The initial uptake of MoCl5 after the inhibitor trimethylamine (100 Pa; a full layer wherever it stays) on bare Mo(110) surface versus an amorphous Si₃N₄ surface with 4.3 NH₂ per nm² and 4.3 NH per nm² (precursor at 10 Pa) was studied in transition-state theory on r2SCAN+rVV10 (no better than guessing on published processes) (remark: this method missed its lab check on sticking probabilities; first steps on ideal surfaces, not a film's selectivity; one patch of a glass that a learned potential made; the slab has a lower form; this approach missed its lab check on selectivity; uptake on Mo(110) may be too high; uptake on Si3N4 may be too high), where its log10 uptake rate on Mo(110) minus log10 uptake rate on Si₃N₄ at 250 °C equals 0.0, its log10 uptake rate on Mo(110) minus log10 uptake rate on Si₃N₄ at 400 °C equals 0.1 and its log10 uptake rate on Mo(110) minus log10 uptake rate on Si₃N₄ at 550 °C equals 0.5.